First-principles data

formula	symmetry	system	theory	remark	result
CrMo3C2N2	P-3m1	S_{N}, 1 out of 8	r2SCAN	doubtful	lattice constant a 2.882 Å; lattice constant c 11.16 Å; mean distance from the doped site to its 6 nearest neighbours 2.336 Å; change in volume per atom 3.207 %
Cd2Zn2Se2TeS	P3m1	-	PBEsol	-	lattice constant a 4.165 Å; lattice constant c 13.74 Å
Ga2AlAsSb2	P3m1	-	PBEsol	-	lattice constant a 4.243 Å; lattice constant c 10.34 Å
HfZrAlN3	C2	-	PBEsol	-	lattice constant a 5.393 Å; lattice constant b 9.427 Å; lattice constant c 3.051 Å; density 8.794 g/cm³; mean distance to the nearest neighbour 2.118 Å; mean distance from Al to its 6 nearest neighbours 2.116 Å
W6MoN7	Cm	-	PBE	-	lattice constant a 7.628 Å; lattice constant b 2.867 Å; lattice constant c 13.21 Å
In2Ga3As3Sb2	R3m	S substituting for As (site 1 of 3), 11.1% S	LDA	-	lattice constant a 4.240 Å; lattice constant c 51.71 Å; mean distance from the doped site to its 4 nearest neighbours 2.557 Å; change in volume per atom 0.696 %
LaYO3	P3m1	-	PBEsol	-	lattice constant a 3.779 Å; lattice constant c 5.911 Å
TiTaC2	R-3m	-	PBEsol	-	lattice constant a 3.097 Å; lattice constant c 30.20 Å